We ran r²SCAN on HSE06 geometries on a pair made of a C dopant on an O site and a Sc dopant on a Hf site in baddeleyite-type HfO2 (charge +1, spin 1, on the O site with 3 Hf at a mean 2.08 Å, about C1 symmetry, nucleus: Hf with 6 O at 2.04 to 2.27 Å and 1 C at 2.46 Å, 2.46 Å from the atom with the most spin) (remark: the ground state is unsure; the isotropic part lacks core polarization) and found that its ¹⁷⁷Hf isotropic hyperfine parameter a_iso is 46.8 MHz and its ¹⁷⁷Hf dipolar HFC A_dip (A∥ = A_iso + 2A_dip) is 4.37 MHz.